Within DFT-r2SCAN, AgCuCdSiSe$_{4}$ (I$\bar{4}$, no. 82) is found to have an electron mass m* in the basal (ab) plane of 0.12 m0 and a c-axis electron effective mass of 0.13 m0. La$_{2}$Ag$_{3}$ZnSn$_{4}$ (P$\bar{4}$m2, no. 115) was studied in DFT-r2SCAN, where its Zn quadrupolar coupling constant C$_{Q}$ (absolute value) equals 7.66 MHz and its Zn NQR frequency ν$_{NQR}$ (highest line) equals 2.30 MHz. Within DFT-r2SCAN, ordered PtGe$_{0.25}$Si$_{0.75}$ (Pm, no. 6) is found to have an avg. Im ε$_{inter}$ for λ from 800 to 2500 nm of 17. Sr2Pd4AgGe3 (P-4m2) was studied in DFT-r2SCAN, where its strontium 4d density of states at the Fermi energy per eV per strontium atom equals 0.40, its palladium 4d density of states at the Fermi energy per eV per palladium atom equals 0.28, its silver 4d density of states at the Fermi energy per eV per silver atom equals 0.063, its germanium 4s density of states at the Fermi energy per eV per germanium atom equals 0.046 and its germanium 4p density of states at the Fermi energy per eV per germanium atom equals 0.63. Within DFT-r2SCAN, Co$_{5}$Ga (C2/m, no. 12) is found to have a cobalt 3d occupation number per atom of 7.8, a barycentre of the filled part of the Co 3d band referenced to the Fermi energy of -2.83 eV, a gallium 4s occupation number per atom of 1.3, a barycentre of the filled part of the Ga 4s band referenced to the Fermi energy of -8.18 eV, a gallium 4p occupation number per atom of 2.9 and a barycentre of the filled part of the Ga 4p band referenced to the Fermi energy of -4.52 eV. Rb2K4AuO (P1) was studied in DFT-r2SCAN, where its plasma energy ħω_p equals 1.86 eV, its √⟨v_F²⟩ equals 3.99 ×10⁵ m/s, its resistivity–mean free path product (ρλ) equals 57.2 ×10⁻¹⁶ Ω m², its smallest intraband plasma frequency equals 1.65 eV, its ω$_{p}$,max equals 2.06 eV and its best-axis ρλ equals 48.1 ×10⁻¹⁶ Ω m². Y$_{2}$Ni$_{2}$Cu (Immm, no. 71) was studied in DFT-r2SCAN, where its mean Bader basin volume V$_{Bader}$ of Y equals 16.0 Å³, its mean Bader basin volume V$_{Bader}$ of Ni equals 19.1 Å³ and its mean Bader basin volume V$_{Bader}$ of Cu equals 18.7 Å³. Within DFT-r2SCAN, K$_{2}$ZrO$_{3}$ (Pnma, no. 62) is found to have an electron band mass of 0.55 m0. Within DFT-r2SCAN, SrCa2Ag2Ge2 (R-3m) is found to have a strontium 4d density of states at the Fermi energy per eV per strontium atom of 0.12, a calcium 3d density of states at the Fermi energy per eV per calcium atom of 0.17, a silver 4d density of states at the Fermi energy per eV per silver atom of 0.020, a germanium 4s density of states at the Fermi energy per eV per germanium atom of 0.001 and a germanium 4p density of states at the Fermi energy per eV per germanium atom of 0.10. Within DFT-r2SCAN, Sc$_{2}$HfFe$_{9}$ (R$\bar{3}$m, no. 166) is found to have a G of 75.1 GPa, a Young's modulus (Y) of 190 GPa, a ν of 0.27, a calculated density of 7.57 g cm⁻³, a B of 135 GPa and a universal anisotropic index of 0.10. Within DFT-r2SCAN, Mg2SbN (R-3m) is found to have a mean atomic volume of 16.7 Å3/atom. Within DFT-r2SCAN, α-cristobalite BeF2 (P41212) is found to have a Pugh's ductility index (B/G) of 0.40, a longitudinal sound velocity of 4.25 km/s, a v$_{t}$ of 3.23 km/s, a v$_{m}$ of 3.46 km/s, a Debye temperature of 455 K and a minimum lattice thermal conductivity κ$_{min}$ of 1.2 W/m-K. As measured, BeF2 (amorphous) has a Debye temperature of 390 K (low-temperature limit).